Simulation summary

r²SCAN predicts that BaCd₂F₆ (space group Immm) has a formation energy per atom of -2.99 eV/atom.
MS1 gives BeCd3Te3S (space group Cm) (remark: doubtful: it includes the strain energy of another functional's geometry) a formation energy per atom of -0.50 eV/atom.